First-principles data

Task: estimate the r2SCAN result for Zr4CN3 (P2/m).
Answer: bulk resistivity at room temperature 27.1 μΩ cm

Q: What does PBEsol give for WMoGe2Si2 (Cm)?
A: The bulk resistivity at room temperature is 19.0 μΩ cm.

Task: estimate the PBEsol result for BaAl2AuZn (I4mm).
Answer: bulk resistivity at room temperature 26.0 μΩ cm

Q: What does r2SCAN give for YMgAl4 (F-43m) (remark: doubtful: two programs disagree under PBEsol)?
A: The bulk resistivity at room temperature is 36.3 μΩ cm.

Q: What does r2SCAN give for Nb2AuC (R3m)?
A: The bulk resistivity at room temperature is 38.9 μΩ cm.

Q: What does PBEsol give for AlZr (P4/nmm)?
A: The bulk resistivity at room temperature is 34.3 μΩ cm.
Experiment gives AlZr (Cmcm) a resistivity of 105 μΩ cm (293 K).

Q: What does PBEsol give for Ba2CuZnSn2 (P-6m2)?
A: The bulk resistivity at room temperature is 36.4 μΩ cm.

Task: estimate the PBEsol result for TaVCN (P63mc).
Answer: bulk resistivity at room temperature 35.4 μΩ cm